Calculated properties

Calculations on a sheet of SnPtSe4 (space group C2/m) (1 layer) with vdW-DF-C09 yield an IP of 5.55 eV.